* Pt2GeSi [Pmn2_1], gallium replacing germanium, 1 in 8: PBEsol substitution energy -0.7 eV
* bcc Li, substitutional silver, 1 in 54: PBEsol substitution energy -0.4 eV
* CoNiSi4 [P4/mmm], Ge substituting for Si, under -1% of biaxial strain in the (001) plane, 1 in 16: optB88-vdW (remark: doubtful: it includes the strain energy of another functional's geometry) substitution energy 0.8 eV
* WMoSe2Te2 [P3m1], V substituting for W, 1 in 4: r2SCAN+D3(BJ) substitution energy -0.6 eV
* CaCuP [P63/mmc], Mg substituting for Cu, 1 in 8: PET-OMat-S (machine-learned potential) substitution energy 0.7 eV
* W4SSe7 [Pm], iodine replacing selenium (site 2 of 7), 1 in 14: rVV10 substitution energy 1.6 eV
* Bi8TeSe3 [P3m1], tin replacing bismuth (site 6 of 8), 1 in 32: PBE+D3(BJ) substitution energy 0.2 eV
* intermetallic AgAu [R-3m], indium replacing silver, 1 in 16: PET-OMat-S (machine-learned potential) substitution energy -0.3 eV
* Si4C3Ge [I-42m], phosphorus replacing carbon (site 1 of 2), 1 in 12: PBE (remark: doubtful) substitution energy -0.2 eV
* yttrium scandium nitride (YSc5N6) [P2/m], sulfur replacing nitrogen (site 4 of 4), 1 in 12: PET-OMat-S (machine-learned potential) substitution energy 0.7 eV
* CoSbS [P213], P substituting for S, 1 in 8: PBEsol substitution energy 0.7 eV
* intermetallic NbMoCo4 [F-43m], zirconium replacing niobium, 1 in 4: PET-OMat-S (machine-learned potential) substitution energy -0.3 eV